Relaxed structures from a DFT study of these cases:
- bulk polar (Pca21) Hf0.5Zr0.5O2; ordered alloy, stress-free
- bulk rutile IrO2; stress-free
- a shorted capacitor of polar (Pca21) Hf0.5Zr0.5O2 (001) between O-ended IrO2(100) electrodes; 8 cation planes thick, ordered alloy, rutile IrO2 strained to fit the film, abrupt single-domain model

They can include metastable forms, forms that only their symmetry keeps from distorting, and reference structures, such as a clean host or a free molecule. Many lattices were held, and may come from another functional. Learned potentials proposed many of the starting structures, and made any amorphous part.

A periodic stack of film and electrode (24 Hf, 30 Ir, 150 O and 24 Zr atoms), relaxed in r2SCAN+rVV10 with its third lattice vector free:
228
Lattice="5.2453 0 0 0.0046 15.1053 0 -0.591 -4.247 32.0492" pbc="T T T"
O 3.61 11.207 0.716
O 0.919 1.448 0.836
O 0.946 11.51 0.836
O 4.127 3.695 0.947
O 4.059 6.235 0.898
O 1.466 6.311 0.918
O 1.514 8.901 0.87
O 4.011 13.787 1.054
O 3.631 1.203 1.232
O 4.198 8.76 1.169
O 1.37 14.037 1.187
O 1.474 3.801 1.349
Zr 2.848 5.127 2.247
Hf 0.242 7.43 2.226
Zr 2.675 10.146 2.253
Hf 0.035 12.66 2.347
Hf 5.193 2.496 2.427
Zr 2.632 -0.069 2.507
O 4.355 11.131 3.268
O 1.715 11.589 3.289
O 1.589 1.42 3.367
O 4.424 6.156 3.383
O 1.776 6.435 3.368
O 4.228 1.131 3.612
O 3.539 3.713 3.595
O 0.87 8.847 3.569
O 3.439 8.86 3.711
O 3.642 13.706 3.7
O 0.963 13.945 3.736
O 0.837 3.724 3.827
Zr 2.348 2.558 4.911
Zr 2.35 7.626 4.935
Hf 4.922 9.945 4.865
Hf 4.952 -0.095 5.044
Hf 4.968 4.946 4.979
Zr 2.32 12.617 4.975
O 3.27 6.006 5.836
O 3.257 11.023 5.815
O 0.605 11.547 5.82
O 3.263 0.975 5.949
O 0.659 6.507 5.874
O 0.679 1.423 5.965
O 3.959 3.59 6.224
O 3.94 8.625 6.223
O 1.286 8.95 6.195
O 1.326 3.863 6.281
O 3.924 13.66 6.284
O 1.304 13.931 6.294
Zr 2.585 -0.069 7.53
Hf -0.004 2.563 7.515
Zr 2.617 4.954 7.472
Hf 0.003 7.603 7.473
Zr 2.613 9.979 7.464
Hf 0.002 12.616 7.487
O 1.709 6.569 8.348
O 4.344 6.028 8.391
O 4.33 11.05 8.378
O 1.701 11.588 8.363
O 4.287 1.017 8.486
O 1.658 1.491 8.455
O 0.965 -1.155 8.844
O 3.635 3.626 8.788
O 1.007 3.899 8.812
O 3.655 8.66 8.777
O 1.009 8.951 8.77
O 3.625 13.7 8.846
Hf 4.945 4.926 10.028
Zr 2.339 7.595 9.996
Hf 4.951 9.988 10.023
Zr 2.311 12.633 10.041
Hf 4.922 -0.101 10.078
Zr 2.347 2.542 10.058
O 3.231 5.979 10.881
O 0.628 6.517 10.927
O 3.219 10.997 10.854
O 3.262 0.954 11.034
O 0.613 1.462 10.976
O 0.619 11.55 10.985
O 3.948 3.587 11.323
O 1.294 3.87 11.343
O 3.937 8.644 11.327
O 1.31 8.916 11.31
O 3.942 -1.45 11.427
O 1.31 -1.159 11.406
Zr 2.636 4.929 12.547
Hf 0.009 7.638 12.527
Hf 0.01 2.542 12.603
Zr 2.617 10.008 12.551
Hf 0.047 12.67 12.649
Zr 2.634 -0.145 12.666
O 1.698 1.501 13.445
O 4.33 6.027 13.372
O 4.361 10.997 13.361
O 1.596 6.459 13.578
O 1.709 11.591 13.575
O 4.25 1.085 13.751
O 3.731 3.656 13.809
O 1.053 8.984 13.828
O 1.109 3.856 13.859
O 3.681 8.62 13.886
O 3.707 -1.442 14.024
O 1.05 -1.067 13.968
Hf -0.116 5.022 14.974
Zr 2.535 2.458 15.055
Zr 2.204 7.672 15.109
Hf 4.86 9.981 15.101
Hf 4.861 -0.151 15.335
Zr 2.252 12.64 15.27
O 3.598 6.331 15.914
O 3.798 11.489 15.939
O 1.028 1.193 16.147
O 4.071 3.796 16.236
O 1.028 6.197 16.302
O 0.819 8.686 16.315
O 0.882 -1.414 16.443
O 3.621 1.246 16.386
O 1.405 3.628 16.381
O 3.454 8.918 16.399
O 1.035 11.141 16.353
O 3.573 -1.257 16.655
Hf 4.707 7.468 17.316
Zr 2.652 4.927 17.462
Hf -0.303 12.306 17.524
Hf -0.045 2.581 17.556
Zr 2.229 0.055 17.69
Zr 2.028 9.599 17.996
O 4.341 5.747 18.337
O 0.253 0.795 18.589
O 3.433 3.156 18.607
O 3.856 10.816 18.562
O 2.03 -1.635 18.809
O 0.642 8.191 18.854
Ir 0.266 -1.079 19.602
Ir 3.638 1.315 19.564
Ir 1.758 3.874 19.607
Ir 4.065 8.967 19.598
Ir 2.174 11.61 19.57
Ir 0.513 6.288 19.77
O 2.307 9.698 20.28
O 3.959 -0.363 20.526
O 2.14 2.074 20.532
O 0.581 12.304 20.52
O 0.369 4.591 20.637
O 4.159 7.275 20.586
O 1.554 7.181 21.202
O 3.255 -2.818 21.317
O -0.218 9.819 21.272
O 1.399 -0.346 21.426
O -0.379 2.148 21.401
O 3.125 4.686 21.373
Ir 1.428 9.053 22.021
Ir 3.094 -1.029 22.129
Ir 3.159 6.517 22.085
Ir -0.319 11.594 22.089
Ir 1.302 1.46 22.157
Ir 4.755 3.939 22.197
O 3.057 8.338 22.9
O 1.341 10.84 22.895
O 4.761 -1.739 22.963
O 2.955 0.748 22.99
O 1.183 3.247 23.01
O 4.749 5.786 22.977
O 2.151 5.793 23.617
O 0.452 8.344 23.582
O 3.948 10.871 23.617
O 2.146 -1.743 23.674
O 0.351 0.754 23.711
O 3.825 3.238 23.711
Ir 0.529 6.555 24.445
Ir 4.057 9.072 24.431
Ir 0.487 -1.051 24.516
Ir 3.938 1.447 24.526
Ir 2.202 4 24.495
Ir 2.293 11.56 24.474
O 0.596 4.771 25.329
O 4.169 7.303 25.304
O 2.451 9.786 25.326
O 0.642 -2.845 25.351
O 4.092 -0.341 25.385
O 2.314 2.207 25.376
O 1.559 7.312 25.93
O 3.263 -2.845 26.038
O 1.475 -0.336 26.05
O -0.297 2.2 26.017
O 3.239 4.774 25.952
O -0.178 9.791 25.969
Ir -0.418 4.004 26.826
Ir 3.153 6.561 26.803
Ir 1.441 9.068 26.839
Ir 3.093 -1.072 26.916
Ir 1.315 1.452 26.886
Ir -0.34 11.534 26.899
O 1.172 3.248 27.699
O 4.722 5.778 27.674
O 4.716 -1.811 27.779
O 2.923 0.719 27.755
O 3.031 8.32 27.753
O 1.283 10.798 27.789
O 2.113 5.774 28.214
O 0.393 8.271 28.246
O 3.803 3.272 28.305
O 2.077 -1.806 28.406
O 0.286 0.725 28.369
O 3.935 10.781 28.416
Ir 2.213 4.042 29.147
Ir 0.569 6.525 29.113
Ir 3.966 1.539 29.223
Ir 2.34 -3.55 29.296
Ir 0.475 -1.023 29.273
Ir 4.151 9.013 29.277
O 2.323 2.288 30.123
O 0.598 4.82 30.11
O 4.286 7.19 30.15
O 4.094 -0.214 30.192
O 0.792 -2.763 30.325
O 1.685 7.236 30.443
O 2.741 9.894 30.461
O -0.352 2.265 30.728
O 3.2 4.737 30.729
O 3.364 -2.772 30.8
O 0.088 9.566 30.784
O 1.304 -0.2 30.898
Hf 4.559 5.811 31.83
Hf 4.422 -4.156 31.919
Zr 2.281 3.367 31.944
Zr 1.806 8.526 31.878
Zr 1.942 -1.804 32.026
Hf -0.315 0.634 31.964

A periodic stack of film and electrode (24 Hf, 30 Ir, 150 O and 24 Zr atoms), relaxed in r2SCAN+rVV10 with its third lattice vector free:
228
Lattice="5.2453 0 0 0.0046 15.1053 0 -0.0741 3.9443 32.2164" pbc="T T T"
Zr 2.579 2.638 0.04
Hf 5.024 14.999 0.084
O 3.458 5.877 0.624
O 3.343 0.854 0.704
O 0.771 1.546 0.68
O 3.386 10.901 0.795
O 0.814 6.46 0.877
O 0.677 11.499 0.863
O 1.348 13.953 1.094
O 1.404 3.924 1.205
O 4.087 8.544 1.189
O 1.449 8.916 1.208
O 3.967 13.543 1.173
O 4.047 3.518 1.312
Hf 0.184 2.552 2.492
Zr 2.815 4.979 2.453
Hf 0.184 7.604 2.469
Zr 2.779 9.883 2.499
Hf 0.097 12.589 2.507
Zr 2.734 14.944 2.46
O 4.531 0.859 3.188
O 1.918 1.544 3.214
O 1.881 11.612 3.234
O 4.54 5.943 3.267
O 1.926 6.605 3.289
O 4.488 10.979 3.343
O 1.204 3.917 3.745
O 3.8 13.63 3.742
O 1.164 13.975 3.706
O 3.839 3.57 3.772
O 3.847 8.574 3.782
O 1.195 8.96 3.782
Zr 2.467 2.566 5.006
Hf 5.082 4.9 5.01
Hf 5.069 9.913 5.046
Zr 2.45 12.577 5.002
Hf 5.068 14.969 4.994
Zr 2.456 7.579 5.051
O 3.328 0.854 5.731
O 0.692 1.531 5.752
O 3.341 5.893 5.773
O 0.71 6.565 5.816
O 3.332 10.926 5.811
O 0.703 11.587 5.798
O 4.043 3.536 6.287
O 1.401 3.905 6.285
O 4.038 8.566 6.333
O 1.395 8.946 6.331
O 4.048 13.603 6.282
O 1.399 13.968 6.258
Hf 0.157 2.551 7.532
Hf 0.158 12.617 7.545
Zr 2.779 14.963 7.524
Zr 2.78 4.913 7.55
Hf 0.175 7.594 7.576
Zr 2.788 9.934 7.588
O 1.905 1.55 8.267
O 4.545 5.919 8.305
O 1.91 6.603 8.329
O 1.902 11.625 8.304
O 4.527 15.986 8.305
O 4.529 10.964 8.364
O 3.837 3.543 8.795
O 1.197 3.906 8.812
O 3.831 13.611 8.828
O 1.194 13.981 8.807
O 3.851 8.579 8.875
O 1.201 8.958 8.879
Zr 2.466 2.531 10.058
Hf 5.092 4.908 10.057
Zr 2.447 7.613 10.127
Hf 5.067 9.927 10.133
Zr 2.462 12.589 10.089
Hf 5.07 14.943 10.062
O 0.69 1.506 10.818
O 3.34 5.899 10.778
O 0.726 6.553 10.914
O 3.336 10.927 10.894
O 0.7 11.605 10.854
O 3.351 15.967 10.858
O 4.045 3.543 11.28
O 1.389 3.88 11.33
O 1.399 13.963 11.339
O 4.04 8.566 11.432
O 1.401 8.966 11.429
O 4.043 13.609 11.387
Zr 2.738 4.953 12.53
Hf 0.112 2.528 12.557
Hf 0.161 12.595 12.629
Zr 2.752 14.93 12.61
Hf 0.21 7.641 12.685
Zr 2.826 9.933 12.731
O 1.851 16.634 13.277
O 4.501 5.963 13.375
O 1.918 6.591 13.409
O 1.915 11.647 13.38
O 4.58 10.94 13.455
O 4.407 16.088 13.563
O 3.798 3.584 13.727
O 1.177 3.865 13.86
O 3.818 13.607 13.943
O 1.158 14.001 13.877
O 3.914 8.537 13.995
O 1.261 8.98 13.991
Zr 2.488 2.515 15.016
Hf 5.044 4.9 15.028
Zr 2.42 12.573 15.215
Hf 4.974 14.887 15.21
Zr 2.472 7.592 15.282
Hf 5.05 9.857 15.321
O 3.337 10.909 15.836
O 0.933 6.305 15.908
O 1.08 16.351 15.925
O 3.901 3.637 16.16
O 3.607 6.081 16.221
O 0.864 11.364 16.249
O 1.126 13.845 16.341
O 3.694 16.262 16.283
O 1.274 3.718 16.387
O 1.25 8.741 16.506
O 3.817 13.675 16.523
O 3.879 8.615 16.581
Hf 5.151 2.496 17.439
Zr 2.318 15.163 17.525
Hf 5.176 7.217 17.578
Zr 2.578 4.757 17.696
Zr 2.495 10.04 17.767
Hf 0.17 12.647 17.84
O 3.885 11.305 18.398
O 0.507 15.96 18.386
O 1.63 6.314 18.48
O 3.681 3.345 18.595
O 1.899 13.526 18.635
O 4.205 5.884 18.869
O -0.002 8.602 18.86
O 1.005 3.502 18.981
O 1.094 11.08 19.049
O 2.682 8.655 19.229
O 2.881 16.075 19.263
O 4.549 13.63 19.379
Ir 4.626 4.247 20.131
Ir 2.793 6.815 20.115
Ir 1.2 16.831 20.148
Ir 2.894 14.291 20.243
Ir 1.085 9.334 20.25
Ir 4.651 11.802 20.258
O 2.98 4.999 20.962
O 4.833 17.607 21.028
O 1.283 7.588 21.115
O 4.753 10.043 21.119
O 3.04 12.527 21.108
O 1.292 15.081 21.065
O 0.401 5.038 21.614
O 3.876 7.504 21.644
O 2.159 10.069 21.72
O 3.916 15.083 21.717
O 2.168 17.607 21.66
O 0.404 12.549 21.778
Ir 2.004 4.275 22.51
Ir 0.24 6.774 22.534
Ir 3.789 16.881 22.531
Ir 3.742 9.282 22.569
Ir 2.037 11.821 22.605
Ir 0.288 14.361 22.577
O 3.628 3.551 23.387
O 1.866 6.039 23.385
O 0.106 8.539 23.426
O 1.91 13.623 23.44
O 0.156 16.152 23.419
O 3.644 11.065 23.452
O 4.489 6.021 24.04
O 1.012 3.544 24.059
O 2.735 8.544 24.053
O 1.021 11.091 24.091
O 4.537 13.631 24.091
O 2.784 16.161 24.071
Ir 4.624 4.251 24.925
Ir 2.869 6.761 24.898
Ir 1.133 9.303 24.918
Ir 4.656 11.837 24.941
Ir 2.914 14.379 24.945
Ir 1.155 16.876 24.951
O 1.251 7.509 25.72
O 2.981 4.973 25.764
O 4.745 10.036 25.761
O 3.033 12.587 25.778
O 1.272 15.083 25.8
O 4.758 17.579 25.817
O 0.363 4.99 26.443
O 3.852 7.531 26.412
O 2.156 10.064 26.405
O 0.409 12.569 26.455
O 3.896 15.092 26.485
O 2.132 17.584 26.505
Ir 0.257 6.839 27.233
Ir 1.984 4.269 27.333
Ir 3.738 9.308 27.304
Ir 2.057 11.858 27.281
Ir 0.281 14.34 27.344
Ir 3.767 16.854 27.38
O 0.183 8.652 27.995
O 1.848 6.074 28.112
O 1.941 13.637 28.107
O 0.202 16.134 28.14
O 3.655 3.565 28.161
O 3.677 11.089 28.164
O 4.533 6.231 28.803
O 2.791 8.69 28.842
O 1.107 11.107 28.774
O 4.576 13.666 28.862
O 2.821 16.204 28.936
O 1.103 3.668 28.975
Ir 4.543 4.561 29.639
Ir 2.876 6.804 29.588
Ir 4.8 11.706 29.671
Ir 3.102 14.49 29.831
Ir 1.177 17.018 29.753
Ir 1.238 9.56 29.861
O 4.749 17.819 30.642
O 1.373 15.151 30.718
O 1.329 7.715 30.753
O 3.389 12.727 30.828
O 3.896 7.56 31.09
O 0.719 12.427 31.072
Hf 5.126 8.8 32.119
Zr 2.289 11.43 32.082
Hf 4.964 13.862 32.086
Zr 2.252 16.327 32.21
